DFT results

Au2Al intermetallic (Cmc2_1, No. 36), (010) facet, 8.9-Å-thick slab
functional: DFT-PBEsol
surface energy: 1.33 J/m2

In2Sn7 (P-31m), (10-10) surface, 14.8 Å film
functional: DFT (LDA)
calculated band gap: 0.00 eV

Ru2NiB2 (ruthenium nickel boride) (P4/mbm, No. 127), neutral Ru vacancy, 40-atom host supercell
functional: DFT-PBEsol
density of states within about 0.4 eV of the Fermi level: 0.625 states/eV per atom

YbAu2Si2 (ytterbium gold silicide) (I4/mmm, No. 139), (100) facet, 6.4-Å-thick slab
functional: SG4
remark: doubtful
density of states within about 0.2 eV of the Fermi level: 0.428 states/eV per atom

ordered Hf0.5Zr0.5Se2 (Pc, No. 7)
functional: LAK
remark: doubtful: it includes the strain energy of another functional's geometry
energy of mixing from ZrSe2 and HfSe2 in the Pca21 structure: 0.407 meV/atom

ScIn6GaN8 (C2/m), neutral N interstitial, 32-atom cell
functional: DFT-r2SCAN
largest shift of a host atom: 0.513 Å

RuIr2Cu2Al4 (C2), Co substituting for Ru, 1 in 4
functional: DFT-PBEsol
substitution energy: -0.55 eV

β1-Ni3Si, (311) facet, 7.3-Å-thick slab
functional: DFT-PBEsol
surface energy: 2.67 J/m2

Ca4Se3 (calcium selenide) (R-3m, No. 166), (10-11) facet, 10.6-Å-thick slab
functional: PET-OMAD-S (machine-learned potential)
remark: doubtful: the cells may differ in a second way, such as a distortion that only some of them made, so their differences needn't come from the stated change
surface energy: 0.83 J/m2

Ag5Cu4 (C2/m), Ni substituting for Ag (site 2 of 3), 1 in 20
functional: r2SCAN+rVV10
density of states within about 0.4 eV of the Fermi level: 0.317 states/eV per atom

CoPt3Ni2 intermetallic (C2/m, No. 12), (010) facet, 8.0-Å-thick slab
functional: DFT-r2SCAN
density of states within about 0.2 eV of the Fermi level: 0.805 states/eV per atom
spin polarisation near the Fermi level: -69.45 %
largest spin moment on one atom: 2.205 μB

Mg3ZnIn intermetallic (C2/m, No. 12), (100) facet, 10.0-Å-thick slab
functional: DFT (LDA)
work function: 3.72 eV

Ag2CdSiS3Se (Cm, No. 8), (010) facet, 15.7-Å-thick slab
functional: DFT-HSE06
mean distance to the nearest neighbour: 2.297 Å
distance between the film's outermost nuclei: 15.59 Å
shortest distance between two atoms: 2.059 Å

La8Al2Ge (lanthanum aluminum germanide) (C2/m, No. 12)
functional: DFT (LDA)
density of states within about 0.4 eV of the Fermi level: 1.081 states/eV per atom

β-Y2Si2O7, substitutional W on the Y site, 1 out of 6
functional: MS1
net spin moment of the cell: 3 μB
largest spin moment on one atom: 2.295 μB

TiPtSi2 (titanium platinum silicide) (Pmn2_1, No. 31), (010) facet, 5.6-Å-thick slab
functional: DFT-PBEsol
density of states within about 0.2 eV of the Fermi level: 0.738 states/eV per atom